{"compound": "aqueous [Ag(C2H8N2)(H2O)2]⁺", "system": "roughly tetrahedral, singlet, ligand bound by 2 amine N; ligand, in any protonation state: ethylenediamine", "method": "B3LYP-D4/C-PCM with 12 explicit outer waters", "mean bond length from Ag to the ligand's amine N [Å]": 2.377, "mean bond length from Ag to water [Å]": 2.441, "number of hydrogen bonds donated to the outer waters": 6, "number of hydrogen bonds accepted from the outer waters": 2}